crystal  case  theory  remark  result
the reaction BH* → B* + H* on Cu(111)  -  r2SCAN+rVV10//rev-vdW-DF2  not checked against measurements  Δ_rE for separately adsorbed species 0.80 eV
uncovered (111) face of rhodium  Cl atom (bonded to 3 Rh of the surface; one of 2 alike) of reacted SOCl2 (split into OS (on Rh) and 2 × Cl (on Rh)), at a coverage of 1.01/nm²  r2SCAN ΔSCF on r2SCAN+rVV10 geometries  other products may be lower  binding energy of the Cl 2p3/2 photoemission line (zero at the Fermi level, calibrated using one measured line) 198.56 eV
Ga dangling bond back-bonded to three N atoms near the interface of Si3N4 on the polar faces of Al0.25Ga0.75N  0.6 Å into the Al0.25Ga0.75N from interface 1, the metal face, (0001), of Al0.25Ga0.75N against Si3N4, total charge 0, reaction: among the atoms of Ga• + HF, a step that breaks Al-H and N-H and forms H-H  HISS  one path at one site in one model; a more direct path may be much lower; a carrier stays in the bands, so the reacting atoms have another charge; not checked against measurements  E_a (forward) 1.08 eV; activation energy of the reverse reaction 0.13 eV
an O vacancy near the interface of amorphous Al2O3 on amorphous SiO2  5.2 Å into the amorphous Al2O3 from interface 1, at a site bonded to 4 Al, Fermi level at the VBM of amorphous Al2O3, against O2 molecules  HSE06 hybrid DFT  one site in one model; includes a wider rearrangement of the stack; not converged with the cell's size; not checked against measurements  E_f (q = +1) 2.93 eV
Al3Li(111) (AuCu3 structure type) with 1 C_ads per cell  A = 111 Å² per surface cell  r2SCAN meta-GGA  not checked against measurements  k∥-conserving fraction of electron reflection 0.53; fraction of electron reflection that is interband 0.41
single Mo adatom on the Co(0001) surface whose outermost layer is one-quarter W  -  transition-state theory on r2SCAN+rVV10 with RPBE's prefactor  not checked against measurements; the added element's arrangement is assumed  single-path hopping rate in the most favourable direction at 25 °C 3.4e+07 s⁻¹; single-path hopping rate in the most favourable direction at 100 °C 3.5e+08 s⁻¹; single-path hopping rate in the most favourable direction at 250 °C 4.8e+09 s⁻¹; single-path hopping rate in the most favourable direction at 400 °C 2.1e+10 s⁻¹
non-crystalline In–Ga–Zn oxide with [In]:[Ga]:[Zn] = 2:2:1  Zn atom (bonded to 4 O; to 5 O without the defect; 2.41 Å from the defect) at interstitial H (charge -1; as a hydroxyl; nearest metals Zn at 2.3 Å, Zn at 2.4 Å, Ga at 2.7 Å, Zn at 2.7 Å and Ga at 2.7 Å)  LAK on r2SCAN geometries  such values missed their lab check; a learned potential made the glass; the structure isn't a minimum in HSE06; metals trap two of the electrons, and in HSE06 such forms are almost never as stable as charge +1  C_Q(⁶⁷Zn) -23.8 MHz
loss of one H atom from adsorbed CH4 to the Co/Si-terminated CoSi(100) surface, leaving CH3* and H*  -  optB88-vdW//rev-vdW-DF2  the same calculation in rev-vdW-DF2 missed its lab check  forward barrier E_a,fwd, referenced to the adsorbed reactant 0.75 eV; E_a,app (from the gas-phase reactant) 0.51 eV